Task: estimate the HSE06 result for barium palladium rhenium oxide (Ba₄PdRe₂O₁₂) (C2/m, no. 12).
Answer: calculated least direct gap 2.51 eV, calculated band gap with spin-orbit coupling 2.44 eV and calculated least direct gap with spin-orbit coupling 2.44 eV